Zn(C$_2$H$_5$)Cl* → Zn(C$_2$H$_5$)* + Cl* on Mo(110)
functional: rev-vdW-DF2
remark: this method missed its lab check; no saddle, as the path falls straight to the products; a reactant or product has no intact minimum
E$_{max}$(proposed path) − E(gas-phase reactant): -1.64 eV